With PBEsol, we obtain for Pd8TaIn7 (I4mm) (small pair separation) a DOS near EF (about ±0.4 eV) of 0.445 states/eV per atom. With r2SCAN+rVV10, we obtain for the point defect Ag(Pd) (12-fold site) in YPd5Al (P4/mmm) (1 out of 20) a DOS near EF (about ±0.4 eV) of 0.279 states/eV per atom. With HISS, we obtain for ZnTiO3 (zinc metatitanate) (Cmc2_1) (remark: doubtful) a me* of 2.17 mₑ. With r2SCAN+rVV10, we obtain for the point defect Co(Ni) in rhombohedral La2MnNiO6 (R-3) (1 out of 4) a cell spin magnetic moment of 21 μ_B and a max. atomic spin moment ms of 2.763 μ_B. With M06-SX, we obtain for Cs2N3Br (P4/mbm) a calculated band gap of 5.31 eV. With HSE12, we obtain for a neutral Sc-on-Rh antisite in ScRhCoIn (F-43m) (32-atom cell) a DOS near EF (about ±0.4 eV) of 0.413 states/eV per atom, a spin polarization around the Fermi energy of -6.35 %, a cell spin magnetic moment of 7.261 μ_B and a max. atomic spin moment ms of 1.769 μ_B. With LDA, we obtain for a (110)-oriented surface of B2 ScCo (film 6.5 angstroms in thickness) (remark: doubtful) a net magnetization of 0.00 μB per atom. With HSE06+D3(BJ), we obtain for a two-dimensional (2D) nanosheet of PbCdBr2I2 (C2/m) (layer count 1) a calculated band gap of 3.57 eV. With HSE06+D3(BJ), we obtain for a two-dimensional (2D) nanosheet of Hf2VS3Se3 (Cm) (2 layers thick) (remark: doubtful) an electron affinity (EA) of 5.66 eV. With PBEsol, we obtain for BaYCo4P4 (P4/mmm) (remark: without LO-TO splitting) a highest phonon wavenumber at q = 0 (without LO–TO splitting) of 385 1/cm. Calculations on Fe substituting for Cu in stannite Cu2CdSnS4 (I-42m) (1 in 8) with PBEsol yield an energy of substitution of 0.75 eV. With r2SCAN, we obtain for the point defect Co(i)^0 in CoPtF6 (P-31c) (supercell of 48 atoms) a displacement d_max of the most displaced host atom of 0.170 angstrom. With sX-LDA, we obtain for the point defect Sb(Se) in SrSeO3 (strontium selenite) (Pnma) (25% Sb doping) a calculated energy of the lowest unoccupied state relative to the highest occupied state of 0.000 eV. With r2SCAN+rVV10, we obtain for the point defect V(Ir)^0 (site 1 of 2) in Hf2FeIr2CuGa2 (P-4m2) (32-atom cell, chemical potentials of the pure elements) (remark: doubtful: it includes the strain energy of another functional's geometry) a formation energy E_f of 2.27 eV. With PBEsol, we obtain for a neutral Ta-on-Nb antisite (site 1 of 2) in Ta2Nb2TiC5 (R3m) (40-atom cell) a DOS near EF (about ±0.4 eV) of 0.322 states/eV per atom. With HSE06, we obtain for NiAs-type aluminum arsenide (P6_3/mmc) a DOS near EF (about ±0.4 eV) of 0.152 states/eV per atom.